Task: estimate the G0W0@ωB97X-D3(BJ)//ωB97X-D3(BJ) result for gaseous MoCp(NO) (name: (cyclopentadienyl)(nitrosyl)molybdenum) (remark: not checked against measurements; a ground state's spin is unsure; spin-contaminated).
Answer: ionization energy of occupied level 19, counted from the highest, degenerate levels grouped 27.3 eV and ionization energy of occupied level 20, counted from the highest, degenerate levels grouped 33.3 eV

Task: estimate the G0W0@ωB97X-D3(BJ)//ωB97X-D3(BJ) result for gaseous Ru(allyl)I(CO)3 (name: (allyl)tricarbonyliodoruthenium) (remark: not checked against measurements).
Answer: ionization energy of occupied level 19, counted from the highest, degenerate levels grouped 35.3 eV

Q: What does G0W0@ωB97X-D3(BJ)//ωB97X-D3(BJ) give for gaseous Si(NEtMe)(OMe)3 (name: (ethylmethylamino)trimethoxysilane)?
A: The ionization energy of occupied level 19, counted from the highest, degenerate levels grouped is 19.8 eV.

Task: estimate the G0W0@ωB97X-D3(BJ)//ωB97X-D3(BJ) result for gaseous Ti(OtBu)4 (name: tetrakis(tert-butoxo)titanium) (remark: not checked against measurements).
Answer: ionization energy of occupied level 19, counted from the highest, degenerate levels grouped 29.6 eV

Q: What does G0W0@ωB97X-D3(BJ)//ωB97X-D3(BJ) give for gaseous Ru(acac)2(CO) (name: bis(acetylacetonato)(carbonyl)ruthenium) (remark: not checked against measurements)?
A: The ionization energy of occupied level 19, counted from the highest, degenerate levels grouped is 14.8 eV, the ionization energy of occupied level 20, counted from the highest, degenerate levels grouped is 14.9 eV, the ionization energy of occupied level 21, counted from the highest, degenerate levels grouped is 15.0 eV, the ionization energy of occupied level 22, counted from the highest, degenerate levels grouped is 15.0 eV, the ionization energy of occupied level 23, counted from the highest, degenerate levels grouped is 15.3 eV and the ionization energy of occupied level 24, counted from the highest, degenerate levels grouped is 16.1 eV.

Q: What does G0W0@ωB97X-D3(BJ)//ωB97X-D3(BJ) give for gaseous TaCl4(OPh) (name: tetrachloro(phenoxo)tantalum) (remark: not checked against measurements)?
A: The ionization energy of occupied level 19, counted from the highest, degenerate levels grouped is 18.2 eV, the ionization energy of occupied level 20, counted from the highest, degenerate levels grouped is 20.1 eV, the ionization energy of occupied level 21, counted from the highest, degenerate levels grouped is 20.4 eV, the ionization energy of occupied level 22, counted from the highest, degenerate levels grouped is 23.6 eV, the ionization energy of occupied level 23, counted from the highest, degenerate levels grouped is 24.1 eV and the ionization energy of occupied level 24, counted from the highest, degenerate levels grouped is 24.3 eV.

Q: What does G0W0@ωB97X-D3(BJ)//ωB97X-D3(BJ) give for gaseous FeCpH(CO) (name: carbonyl(cyclopentadienyl)hydridoiron) (remark: not checked against measurements)?
A: The ionization energy of occupied level 19, counted from the highest, degenerate levels grouped is 18.3 eV, the ionization energy of occupied level 20, counted from the highest, degenerate levels grouped is 19.0 eV, the ionization energy of occupied level 21, counted from the highest, degenerate levels grouped is 22.9 eV, the ionization energy of occupied level 22, counted from the highest, degenerate levels grouped is 27.4 eV and the ionization energy of occupied level 23, counted from the highest, degenerate levels grouped is 34.8 eV.

Task: estimate the G0W0@ωB97X-D3(BJ)//ωB97X-D3(BJ) result for gaseous RuCpMe(CO) (name: carbonyl(cyclopentadienyl)(methyl)ruthenium) (remark: not checked against measurements).
Answer: ionization energy of occupied level 19, counted from the highest, degenerate levels grouped 33.8 eV